{"compound": "Ba2Sb2O5", "space_group": "P21/c", "method": "r2SCAN", "root mean square displacement (RMSD) of Ba along the crystallographic a axis at 298 K [Å]": 0.105, "u_rms(Ba) along b at 298 K [Å]": 0.093, "u_rms of Ba along c at 298 K [Å]": 0.105, "root mean square displacement (RMSD) of Sb along the crystallographic a axis at 298 K [Å]": 0.088, "u_rms(Sb) along b at 298 K [Å]": 0.088, "u_rms of Sb along c at 298 K [Å]": 0.099}